DFT results

Calculations on the (101) surface of Ta4FePt (space group P4/mcc) (3.9 Å film) with DFT (r2SCAN) yield a work function Φ of 4.2 eV. Calculations on a vanadium-for-molybdenum substitution in TiMoC (space group #109) (1 in every 10 substituted) with HISS yield an average DOS within approximately ±0.4 eV of the Fermi level of 0.332 states/eV per atom. Calculations on the (11-20) surface of Pt7Ni2 (space group P-31m) (4.7 Å film) with DFT (PBEsol) yield a work function Φ of 5.7 eV. With SevenNet-0+D3(BJ) (machine-learned potential), we obtain for TiSnPtS6 (space group R3) (remark: doubtful: it relaxed to a cell whose proportions differ from the given one's by over 8%) a bulk modulus of 43 GPa. With DFT (PBEsol), we obtain for a neutral lithium interstitial in AgCuAsO4 (space group #82) (supercell size: 28 atoms, reference: pure elements) a formation energy of -3.0 eV. Calculations on a mercury-for-indium substitution (site 1 of 2) in ScInAlN3 (space group #156) (1 in every 6 substituted) with DFT (r2SCAN) yield a ΔE_sub of 3.8 eV. Calculations on a palladium-for-platinum substitution (site 2 of 3) in Pt5Cu3 (space group #166) (Pd doping level: 5%) with hybrid DFT (HSE06) yield an average DOS within approximately ±0.4 eV of the Fermi level of 0.449 states/eV per atom. With DFT (PBEsol), we obtain for the VGa3 (100) surface (space group #139) (5.5 Å thin film) (remark: doubtful) an electron spin polarization in an energy window around EF of -20.88 %. Calculations on BaIn2Te4 (space group #125) with DFT (r2SCAN) (remark: doubtful) yield a CBM effective mass of 0.27 mₑ. Calculations on GeSi3C3Sn (space group #38) with DFT (r2SCAN) yield a cell volume per atom of 14 Å^3/atom. Calculations on YGa3Al2N6 (space group P2) with RS-DDH yield a theoretical Eg of 3.4 eV. With BEEF-vdW, we obtain for the HfZr5N5 (100) surface (space group #12) (9.6 Å thin film) (remark: doubtful: it includes the strain energy of another functional's geometry) a γ_surf of 2.7 J m⁻². Calculations on a scandium-for-yttrium substitution in hexagonal yttrium disilicide (1 in every 8 substituted) with DFT (LDA) (remark: doubtful: it includes the strain energy of another functional's geometry) yield a ΔE_sub of 0.6 eV. With DFT (PBEsol), we obtain for the MgTi2Pt2 (100) surface (space group #127) (7.5 Å thin film) a work function Φ of 4.2 eV. Calculations on Ti substituting for Nb (site 2 of 2) in TaNb2WP4 (space group Pmm2) (1 in 8) with DFT (PBEsol) yield a ΔE_sub of -0.4 eV. With r²SCAN+rVV10+SOC, we obtain for MgLa2Pd3As4 (space group #21) an average DOS within approximately ±0.4 eV of the Fermi level of 0.316 states/eV per atom. With DFT (PBEsol), we obtain for the YScCu (101) surface (space group #129) (11.1 Å thin film) a γ_surf of 1.3 J m⁻². With DFT (r2SCAN), we obtain for the Ag2V3S6Se (10-10) surface (space group #189) (9.4 Å thin film) (remark: doubtful) a γ_surf of 0.9 J m⁻². With DFT (PBEsol), we obtain for a (11-20) slab of calcium digermanide (approximately 10 Å thick, with Ba on the outermost Ca sites) a work function Φ of 2.5 eV. With MS-PBEl, we obtain for a (100) slab of MgBiS2Br (≈13-Å-thick layer, indices in the ordered crystal's lattice basis) an ionisation energy of 5.2 eV. With DFT (r2SCAN), we obtain for neutral antisite platinum on the cobalt sublattice in Fe3Co4Pt (space group #139) (32-atom host supercell) an average DOS within approximately ±0.4 eV of the Fermi level of 0.529 states/eV per atom, an electron spin polarization in an energy window around EF of -54.92 %, a net spin magnetic moment per cell of 64.26 Bohr magnetons and a largest single-site spin moment (m_max) of 3.188 Bohr magnetons. Calculations on a gallium-for-titanium substitution in CsNaTiO3 (space group #63) (1 in every 8 substituted) with evGW0@r²SCAN yield a theoretical largest eigenvalue gap in the neighborhood of the Fermi level of 4.289 eV and a theoretical E_gap (HOMO-LUMO) of 2.136 eV. With DFT (r2SCAN), we obtain for Hf15TiIr8 (space group #166) a unit-cell parameter a of 8.611 Å and a c lattice constant of 21.65 Å. With r²SCANh, we obtain for a bismuth-for-cadmium substitution in Mg2CdZnS4 (space group #121) (1 in every 4 substituted) a theoretical E_gap (HOMO-LUMO) of 0.000 eV.